Q: What does transition-state theory on r2SCAN+rVV10 (no better than guessing on published processes) give for the initial uptake of MoCl5 after the inhibitor ethanol (100 Pa; a full layer wherever it stays) on bare TiN(100) versus amorphous SiO2 with 4.1 OH per nm² (under 10 Pa of precursor) (remark: this method missed its lab check on sticking probabilities; first steps on ideal surfaces, not a film's selectivity; one patch of a glass that a learned potential made; the limits are for a further step that takes 1 s or no time; the slab has a lower form; this approach missed its lab check on selectivity; uptake on TiN(100) is rough)?
A: The lower-bound estimate of the decadic logarithm of the uptake-rate ratio of TiN(100) to SiO2 at 250 °C is -2.5 and the upper bound of the log10 uptake-rate ratio of TiN(100) to SiO2 at 250 °C is 1.0.